Calculated properties

We ran r2SCAN meta-GGA on P63mc GaN containing 1.2×10²¹ cm⁻³ of Al_Ga substitutional defects (2.78% of Ga sites) (periodic charge-neutral doping, pristine r2SCAN lattice constants, SOC not included) (remark: not checked against measurements) and found that its band velocity relative to the undoped band's (corrected for the array's band folding, conduction band, at the level that one electron per dopant would reach) is 1, its spectral weight kept by the unfolded band (conduction band, at the level that one electron per dopant would reach) is 100 %, its share of the band on Al (conduction band, at the level that one electron per dopant would reach) is 0.3 % and its share of the band on the replaced atom before doping (conduction band, at the level that one electron per dopant would reach) is 1.0 %. When ZnTe (F-43m) with P on 3.12% of the Te sites (5.6×10²⁰ cm⁻³) (periodic array of neutral dopants, at the undoped r2SCAN+rVV10 lattice, no spin-orbit coupling) is calculated with r2SCAN meta-GGA (remark: not checked against measurements), the band velocity relative to the undoped band's (corrected for the array's band folding, at the Fermi surface) is 0.98, the spectral weight kept by the unfolded band (at the Fermi surface) is 97 %, the share of the band on P (at the Fermi surface) is 3.1 % and the share of the band on the replaced atom before doping (at the Fermi surface) is 2.6 %. When Zn2SnO4 (P4122) with Zr on 6.25% of the Sn sites (7.7×10²⁰ cm⁻³) (periodic array of neutral dopants, at the undoped r2SCAN lattice, no spin-orbit coupling) is calculated with LAK on r2SCAN geometries (remark: not checked against measurements), the band velocity relative to the undoped band's (corrected for the array's band folding, conduction band, at the level that one electron per dopant would reach) is 0.99, the spectral weight kept by the unfolded band (conduction band, at the level that one electron per dopant would reach) is 97 %, the share of the band on Zr (conduction band, at the level that one electron per dopant would reach) is 0.2 % and the share of the band on the replaced atom before doping (conduction band, at the level that one electron per dopant would reach) is 1.4 %. When α-Ga2O3 (R-3c) with 1.04 at.% of the O sublattice occupied by F (6.5×10^20 cm^-3) (periodic charge-neutral doping, pristine r2SCAN lattice constants, SOC not included) is calculated with TASK on r2SCAN geometries (remark: not checked against measurements), the band velocity relative to the undoped band's (corrected for the array's band folding, at the Fermi surface) is 1, the spectral weight kept by the unfolded band (at the Fermi surface) is 99 %, the share of the band on F (at the Fermi surface) is 0.3 % and the share of the band on the replaced atom before doping (at the Fermi surface) is 0.5 %. When CdTe (F-43m) with Na on 3.12% of the Cd sites (4.5×10²⁰ cm⁻³) (periodic array of neutral dopants, at the undoped r2SCAN+rVV10 lattice, no spin-orbit coupling) is calculated with LAK on r2SCAN geometries (remark: not checked against measurements), the band velocity relative to the undoped band's (corrected for the array's band folding, at the Fermi surface) is 0.95, the spectral weight kept by the unfolded band (at the Fermi surface) is 94 %, the share of the band on Na (at the Fermi surface) is 0.1 % and the share of the band on the replaced atom before doping (at the Fermi surface) is 0.5 %. When CdTe (F-43m) at a substitutional I doping level of 2.3×10²⁰ cm⁻³ (Te-site dopant fraction x = 1.56%) (ordered neutral dopants, r2SCAN+rVV10 lattice parameters of the pristine host, spin-orbit coupling neglected) is calculated with LAK on r2SCAN geometries (remark: not checked against measurements), the band velocity relative to the undoped band's (corrected for the array's band folding, at the Fermi surface) is 0.99, the spectral weight kept by the unfolded band (at the Fermi surface) is 98 %, the share of the band on I (at the Fermi surface) is 1.0 % and the share of the band on the replaced atom before doping (at the Fermi surface) is 0.9 %. We ran TASK on r2SCAN+rVV10 geometries on carbon-doped 2H-MoTe2 (P63/mmc) at a doping level of 5.4×10²⁰ atoms/cm³ (2.08% Te-site substitution) (layered bulk, neutral dopants in a periodic supercell, undoped r2SCAN+rVV10 lattice parameters, without SOC) (remark: not checked against measurements) and found that its band velocity relative to the undoped band's (corrected for the array's band folding, valence band, at the level that one hole per dopant would reach) is 0.33, its spectral weight kept by the unfolded band (valence band, at the level that one hole per dopant would reach) is 55 %, its share of the band on C (valence band, at the level that one hole per dopant would reach) is 1.1 % and its share of the band on the replaced atom before doping (valence band, at the level that one hole per dopant would reach) is 0.6 %. When tin-doped diamond (Fd-3m, 0.781% of C sites substituted, 1.4×10²¹ cm⁻³) (periodic charge-neutral doping, pristine r2SCAN lattice constants, SOC not included) is calculated with LAK on r2SCAN geometries (remark: not checked against measurements), the band velocity relative to the undoped band's (corrected for the array's band folding, conduction band, at the level that one electron per dopant would reach) is 0.99, the spectral weight kept by the unfolded band (conduction band, at the level that one electron per dopant would reach) is 84 %, the share of the band on Sn (conduction band, at the level that one electron per dopant would reach) is 1.1 % and the share of the band on the replaced atom before doping (conduction band, at the level that one electron per dopant would reach) is 0.8 %. When 2H-WS2 (P63/mmc) with I on 2.08% of the S sites (7.7×10²⁰ cm⁻³) (bulk layered crystal, periodic array of neutral dopants, at the undoped r2SCAN+rVV10 lattice, no spin-orbit coupling) is calculated with LAK on r2SCAN+rVV10 geometries (remark: not checked against measurements; its carriers are neither clearly free nor bound), the band velocity relative to the undoped band's (corrected for the array's band folding, conduction band, at the level that one electron per dopant would reach) is 0.98, the spectral weight kept by the unfolded band (conduction band, at the level that one electron per dopant would reach) is 88 %, the share of the band on I (conduction band, at the level that one electron per dopant would reach) is 1.8 % and the share of the band on the replaced atom before doping (conduction band, at the level that one electron per dopant would reach) is 0.5 %. We ran HSE06 on r2SCAN geometries on H_O-doped α-Ga2O3 (R-3c) at 2.08% O-site occupancy (1.3×10^21 cm^-3) (periodic charge-neutral doping, pristine r2SCAN lattice constants, SOC not included) (remark: not checked against measurements; the mass is rough, as the band is strongly mixed) and found that its band velocity relative to the undoped band's (corrected for the array's band folding, at the Fermi surface) is 0.71. When BP (F-43m) at a substitutional Se doping level of 6.7×10²⁰ cm⁻³ (P-site dopant fraction x = 1.56%) (periodic charge-neutral doping, pristine r2SCAN lattice constants, SOC not included) is calculated with r2SCAN meta-GGA (remark: not checked against measurements), the band velocity relative to the undoped band's (corrected for the array's band folding, at the Fermi surface) is 0.98, the spectral weight kept by the unfolded band (at the Fermi surface) is 93 %, the share of the band on Se (at the Fermi surface) is 2.9 % and the share of the band on the replaced atom before doping (at the Fermi surface) is 1.0 %. When C2/m β-Ga2O3 with 1.67% Y substitution on the Ga sublattice (6.3×10²⁰ dopants/cm³) (dopants: neutral and periodic, site neighbors: 6 O, lattice: undoped r2SCAN, SOC: off) is calculated with LAK on r2SCAN geometries (remark: not checked against measurements), the band velocity relative to the undoped band's (corrected for the array's band folding, conduction band, at the level that one electron per dopant would reach) is 0.99, the spectral weight kept by the unfolded band (conduction band, at the level that one electron per dopant would reach) is 97 %, the share of the band on Y (conduction band, at the level that one electron per dopant would reach) is 0.3 % and the share of the band on the replaced atom before doping (conduction band, at the level that one electron per dopant would reach) is 0.9 %. When Br_S-doped HfS2 (P-3m1) at 1.04% site fraction, 3.1×10²⁰ Br/cm³ (layered bulk, neutral dopants in a periodic supercell, undoped r2SCAN+rVV10 lattice parameters, without SOC) is calculated with TASK on r2SCAN+rVV10 geometries (remark: not checked against measurements), the band velocity relative to the undoped band's (corrected for the array's band folding, at the Fermi surface) is 0.97, the spectral weight kept by the unfolded band (at the Fermi surface) is 77 %, the share of the band on Br (at the Fermi surface) is 0.2 % and the share of the band on the replaced atom before doping (at the Fermi surface) is 0.2 %. When Zn2SnO4 (P4122) doped with 1.5×10^21 cm^-3 Ta on Sn sites (12.5% substitution) (periodic charge-neutral doping, pristine r2SCAN lattice constants, SOC not included) is calculated with TASK on r2SCAN geometries (remark: not checked against measurements), the band velocity relative to the undoped band's (corrected for the array's band folding, at the Fermi surface) is 0.82, the spectral weight kept by the unfolded band (at the Fermi surface) is 74 %, the share of the band on Ta (at the Fermi surface) is 13 % and the share of the band on the replaced atom before doping (at the Fermi surface) is 3.1 %. We ran r2SCAN meta-GGA on InGaZnO4 (space group R3m) doped with 1.4×10²¹ cm⁻³ Ta on 11.1% of the Zn sites (crystal with separate Ga and Zn layers, neutral dopants in a periodic supercell, undoped r2SCAN lattice parameters, Cs site symmetry, without SOC) (remark: not checked against measurements; another form is close in energy, and other methods may prefer it) and found that its band velocity relative to the undoped band's (corrected for the array's band folding, at the Fermi surface) is 1, its spectral weight kept by the unfolded band (at the Fermi surface) is 95 %, its share of the band on Ta (at the Fermi surface) is 1.6 % and its share of the band on the replaced atom before doping (at the Fermi surface) is 1.1 %. When InP (F-43m) at a substitutional N doping level of 6.1×10²⁰ cm⁻³ (P-site dopant fraction x = 3.12%) (ordered neutral dopants, r2SCAN+rVV10 lattice parameters of the pristine host, spin-orbit coupling neglected) is calculated with HSE06 on r2SCAN geometries (remark: not checked against measurements), the band velocity relative to the undoped band's (corrected for the array's band folding, conduction band, at the level that one electron per dopant would reach) is 0.91, the spectral weight kept by the unfolded band (conduction band, at the level that one electron per dopant would reach) is 91 %, the share of the band on N (conduction band, at the level that one electron per dopant would reach) is 1.6 % and the share of the band on the replaced atom before doping (conduction band, at the level that one electron per dopant would reach) is 1.2 %. When Si-doped InGaZnO4 (R3m, 4% of Ga sites, 4.9×10²⁰ cm⁻³) (gallium and zinc occupying different crystal layers, neutral dopant superlattice, r2SCAN cell parameters of the undoped host, SOC excluded) is calculated with TASK on r2SCAN geometries (remark: not checked against measurements), the band velocity relative to the undoped band's (corrected for the array's band folding, at the Fermi surface) is 1, the spectral weight kept by the unfolded band (at the Fermi surface) is 99 %, the share of the band on Si (at the Fermi surface) is 0.4 % and the share of the band on the replaced atom before doping (at the Fermi surface) is 0.8 %. When F-43m BAs with [Ge_As] = 2.3×10²¹ cm⁻³ (6.25% of As sites) (periodic charge-neutral doping, pristine r2SCAN lattice constants, SOC not included) is calculated with LAK on r2SCAN geometries (remark: not checked against measurements), the band velocity relative to the undoped band's (corrected for the array's band folding, at the Fermi surface) is 0.98, the spectral weight kept by the unfolded band (at the Fermi surface) is 85 %, the share of the band on Ge (at the Fermi surface) is 9.3 % and the share of the band on the replaced atom before doping (at the Fermi surface) is 3.4 %. When ZnTe (F-43m) at a substitutional Cl doping level of 5.6×10²⁰ cm⁻³ (Te-site dopant fraction x = 3.12%) (ordered neutral dopants, r2SCAN+rVV10 lattice parameters of the pristine host, spin-orbit coupling neglected) is calculated with TASK on r2SCAN geometries (remark: not checked against measurements), the band velocity relative to the undoped band's (corrected for the array's band folding, at the Fermi surface) is 0.91, the spectral weight kept by the unfolded band (at the Fermi surface) is 83 %, the share of the band on Cl (at the Fermi surface) is 3.6 % and the share of the band on the replaced atom before doping (at the Fermi surface) is 1.4 %. We ran TASK on r2SCAN geometries on β-Ga2O3 (C2/m) with Ce on 1.67% of the Ga sites (6.3×10²⁰ cm⁻³) (periodic array of neutral dopants, site beside 6 O, at the undoped r2SCAN lattice, no spin-orbit coupling) (remark: not checked against measurements; dopant states pin the Fermi level, so the carrier count is an estimate) and found that its band velocity relative to the undoped band's (corrected for the array's band folding, conduction band, at the level that 0.5 electrons per dopant would reach) is 0.99, its spectral weight kept by the unfolded band (conduction band, at the level that 0.5 electrons per dopant would reach) is 95 %, its share of the band on Ce (conduction band, at the level that 0.5 electrons per dopant would reach) is 0.8 % and its share of the band on the replaced atom before doping (conduction band, at the level that 0.5 electrons per dopant would reach) is 1.0 %. We ran TASK on r2SCAN geometries on heavily vanadium-doped β-Ga2O3 (C2/m) with dopants occupying 4.17% of the gallium sites (1.6×10²¹ atoms/cm³) (r2SCAN cell dimensions of the dopant-free crystal, periodic neutral dopants on 6-coordinate sites with O ligands, local point group m, spin-orbit effects excluded) (remark: not checked against measurements) and found that its band velocity relative to the undoped band's (corrected for the array's band folding, conduction band, at the level that one electron per dopant would reach) is 0.89, its spectral weight kept by the unfolded band (conduction band, at the level that one electron per dopant would reach) is 81 %, its share of the band on V (conduction band, at the level that one electron per dopant would reach) is 9.4 % and its share of the band on the replaced atom before doping (conduction band, at the level that one electron per dopant would reach) is 2.1 %. We ran r2SCAN meta-GGA on AlP (F-43m) at a substitutional Zn doping level of 7.6×10²⁰ cm⁻³ (Al-site dopant fraction x = 3.12%) (periodic charge-neutral doping, pristine r2SCAN lattice constants, SOC not included) (remark: not checked against measurements) and found that its band velocity relative to the undoped band's (corrected for the array's band folding, at the Fermi surface) is 0.98, its spectral weight kept by the unfolded band (at the Fermi surface) is 80 %, its share of the band on Zn (at the Fermi surface) is 4.9 % and its share of the band on the replaced atom before doping (at the Fermi surface) is 0.5 %. When α-Ga2O3 (R-3c) with 1.56 at.% of the Ga sublattice occupied by Mo (6.5×10^20 cm^-3) (periodic charge-neutral doping, pristine r2SCAN lattice constants, SOC not included) is calculated with r2SCAN meta-GGA (remark: not checked against measurements), the band velocity relative to the undoped band's (corrected for the array's band folding, conduction band, at the level that one electron per dopant would reach) is 0.99, the spectral weight kept by the unfolded band (conduction band, at the level that one electron per dopant would reach) is 99 %, the share of the band on Mo (conduction band, at the level that one electron per dopant would reach) is 0.3 % and the share of the band on the replaced atom before doping (conduction band, at the level that one electron per dopant would reach) is 0.8 %. We ran LAK on r2SCAN geometries on InGaZnO4 (R3m) with Mn on 11.1% of the Ga sites (1.4×10²¹ cm⁻³) (crystal with Ga and Zn in separate layers, periodic array of neutral dopants, at the undoped r2SCAN lattice, no spin-orbit coupling) (remark: not checked against measurements) and found that its band velocity relative to the undoped band's (corrected for the array's band folding, conduction band, at the level that one electron per dopant would reach) is 0.97, its spectral weight kept by the unfolded band (conduction band, at the level that one electron per dopant would reach) is 96 %, its share of the band on Mn (conduction band, at the level that one electron per dopant would reach) is 2.3 % and its share of the band on the replaced atom before doping (conduction band, at the level that one electron per dopant would reach) is 1.9 %. When SiC (polytype 4H, P63mc) with 3.8×10²⁰ cm⁻³ of Al impurities at 0.781% occupancy of the C sublattice (ordered array of neutral impurities on quasi-cubic (k) sites, 4 nearest-neighbor Si, pure host's r2SCAN lattice, local symmetry 3m, spin-orbit coupling neglected) is calculated with LAK on r2SCAN geometries (remark: not checked against measurements; another form is close in energy, and other methods may prefer it), the band velocity relative to the undoped band's (corrected for the array's band folding, valence band, at the level that one hole per dopant would reach) is 0.98, the spectral weight kept by the unfolded band (valence band, at the level that one hole per dopant would reach) is 85 %, the share of the band on Al (valence band, at the level that one hole per dopant would reach) is 0.1 % and the share of the band on the replaced atom before doping (valence band, at the level that one hole per dopant would reach) is 0.6 %. We ran LAK on r2SCAN geometries on Sn-substituted rutile GeO2 (P42/mnm) ([Sn] = 7.5×10²⁰ cm⁻³, 2.08% of Ge sites) (periodic charge-neutral doping, pristine r2SCAN lattice constants, SOC not included) (remark: not checked against measurements) and found that its band velocity relative to the undoped band's (corrected for the array's band folding, conduction band, at the level that one electron per dopant would reach) is 1, its spectral weight kept by the unfolded band (conduction band, at the level that one electron per dopant would reach) is 99 %, its share of the band on Sn (conduction band, at the level that one electron per dopant would reach) is 0.9 % and its share of the band on the replaced atom before doping (conduction band, at the level that one electron per dopant would reach) is 1.2 %. When cubic BN (F-43m) with S on 6.25% of the N sites (5.3×10²¹ cm⁻³) (periodic array of neutral dopants, at the undoped r2SCAN lattice, no spin-orbit coupling) is calculated with HSE06 on r2SCAN geometries (remark: not checked against measurements), the band velocity relative to the undoped band's (corrected for the array's band folding, at the Fermi surface) is 0.98, the spectral weight kept by the unfolded band (at the Fermi surface) is 92 %, the share of the band on S (at the Fermi surface) is 13 % and the share of the band on the replaced atom before doping (at the Fermi surface) is 2.2 %. We ran TASK on r2SCAN geometries on ZnTe (F-43m) with Ga on 3.12% of the Zn sites (5.6×10²⁰ cm⁻³) (periodic array of neutral dopants, at the undoped r2SCAN+rVV10 lattice, no spin-orbit coupling) (remark: not checked against measurements) and found that its band velocity relative to the undoped band's (corrected for the array's band folding, conduction band, at the level that one electron per dopant would reach) is 0.96, its spectral weight kept by the unfolded band (conduction band, at the level that one electron per dopant would reach) is 87 %, its share of the band on Ga (conduction band, at the level that one electron per dopant would reach) is 1.0 % and its share of the band on the replaced atom before doping (conduction band, at the level that one electron per dopant would reach) is 1.7 %. We ran TASK on r2SCAN geometries on InSb (F-43m) at a substitutional Be doping level of 4.5×10²⁰ cm⁻³ (In-site dopant fraction x = 3.12%) (ordered neutral dopants, r2SCAN+rVV10 lattice parameters of the pristine host, spin-orbit coupling neglected) (remark: not checked against measurements) and found that its band velocity relative to the undoped band's (corrected for the array's band folding, at the Fermi surface) is 0.98, its spectral weight kept by the unfolded band (at the Fermi surface) is 98 %, its share of the band on Be (at the Fermi surface) is 0.3 % and its share of the band on the replaced atom before doping (at the Fermi surface) is 0.6 %. We ran r2SCAN meta-GGA on ZnO in the P63mc structure containing 5.9×10²⁰ titanium impurities per cubic centimeter on 1.39% of the zinc lattice positions (periodic charge-neutral doping, pristine r2SCAN lattice constants, SOC not included) (remark: not checked against measurements) and found that its band velocity relative to the undoped band's (corrected for the array's band folding, at the Fermi surface) is 0.98, its spectral weight kept by the unfolded band (at the Fermi surface) is 96 %, its share of the band on Ti (at the Fermi surface) is 1.6 % and its share of the band on the replaced atom before doping (at the Fermi surface) is 0.6 %. We ran HSE06 on r2SCAN geometries on CdTe (F-43m) at a substitutional As doping level of 4.5×10²⁰ cm⁻³ (Te-site dopant fraction x = 3.12%) (ordered neutral dopants, r2SCAN+rVV10 lattice parameters of the pristine host, spin-orbit coupling neglected) (remark: not checked against measurements) and found that its band velocity relative to the undoped band's (corrected for the array's band folding, at the Fermi surface) is 0.99, its spectral weight kept by the unfolded band (at the Fermi surface) is 87 %, its share of the band on As (at the Fermi surface) is 7.0 % and its share of the band on the replaced atom before doping (at the Fermi surface) is 2.7 %. When InAs (F-43m) at a substitutional Sn doping level of 2.8×10²⁰ cm⁻³ (As-site dopant fraction x = 1.56%) (ordered neutral dopants, r2SCAN+rVV10 lattice parameters of the pristine host, spin-orbit coupling neglected) is calculated with LAK on r2SCAN geometries (remark: not checked against measurements; its carriers are neither clearly free nor bound), the band velocity relative to the undoped band's (corrected for the array's band folding, valence band, at the level that one hole per dopant would reach) is 0.81, the spectral weight kept by the unfolded band (valence band, at the level that one hole per dopant would reach) is 53 %, the share of the band on Sn (valence band, at the level that one hole per dopant would reach) is 16 % and the share of the band on the replaced atom before doping (valence band, at the level that one hole per dopant would reach) is 1.1 %.